[PBE+U] CrIrCa2O6 (space group No. 2): formation energy per atom = -2.40 eV atom⁻¹
[PET-OMat-S (machine-learned potential)] MgB2ZrO6 (space group No. 148), -1.5% equibiaxial strain in (0001): volume = 10.0 Å^3/atom
[PET-OMAD-S (machine-learned potential)] Ta5P6 (space group P63/mcm): volume = 16.1 Å^3/atom
[rev-vdW-DF2] SnZnS2 (space group No. 99): volume = 22.5 Å^3/atom